DFT-PBEsol run on SrSnBi2 in I4/mmm, -1.6% uniaxial strain along [110] finished: density of states within about 0.2 eV of the Fermi level = 0.587 states/eV per atom, energy relative to the unstrained cell = 1.173 meV/atom, uniaxial stress, positive in tension = -0.887 GPa